## Ba2SbBr (R-3m)
r²SCAN+rVV10 results
shear modulus: 14 GPa
Young's modulus: 36 GPa

## BaMg2Si2O7 (C2/c)
r2SCAN results
density: 3.72 g/cm³
energy above competing phases: 3 meV/atom
cohesive energy: 6.04 eV/atom

## ZnSc2O4 (Fd-3m)
Boltzmann equation in r²SCAN results
share of the lattice thermal conductivity that is tunnelling between modes at 300 K by the Boltzmann equation in r2SCAN: 3.55 %
ratio of the best direction's lattice thermal conductivity to the worst's at 300 K by the Boltzmann equation in r2SCAN: 1.00
lattice thermal conductivity in its worst direction at 300 K by the Boltzmann equation in r2SCAN: 15.25 W/(m K)
mean width of the phonons, as a share of their frequency, in r2SCAN at 300 K: 1.8 %
mean lattice thermal conductivity in r2SCAN at 300 K: 15.25 W/(m K)

## CuZn2GaTe4 (I-42m)
HSE06 results
complexity factor of the electrons in HSE06: 1.1
electron mass in HSE06, in the lightest direction: 0.17 mₑ
electron mass in HSE06, in the heaviest direction: 0.19 mₑ
least vertical distance from the electrons' band to the next, near its edge, in HSE06: 0.60 eV
assured complexity factor of the electrons in HSE06: 0.9
assured density-of-states mass of the electrons in HSE06: 0.12 mₑ